{"compound": "the reaction CH3N(C)CH2* → CH3NC* + CH2* on Cu(111)", "method": "RPBE//rev-vdW-DF2", "remark": "not checked against measurements", "energy of reaction with all species adsorbed separately [eV]": 0.05}